crystal  symmetry  system  functional  V/N [Å^3/atom]
SnGeBi4Te8  Cm  -  vdW-DF-C09  32.6
ZnCu2CrN  P4/mmm  -4.5% biaxial strain in the (001) plane  DFT-LDA  10.1
InB3Al4N8  R3m  -  r2SCAN meta-GGA  9.3
Mg2Si3  Pnnm  -  DFT (PBEsol)  18.9